Within DFT (r2SCAN), BaInSiH (space group P3m1, no. 156) is found to have an energy separation between the two highest valence bands of 0.00 eV.
Within r²SCAN+rVV10, Cs3DyY2Se6 (space group C2/m) is found to have an energy separation between the two highest valence bands of 0.00 eV.
Within DFT (r2SCAN), K2MgPd2O6 (space group C2/m, no. 12) is found to have an energy separation between the two highest valence bands of 0.15 eV.
Within DFT (r2SCAN), Y(OH)2F (space group P2_1/m, no. 11) is found to have an energy separation between the two highest valence bands of 0.17 eV.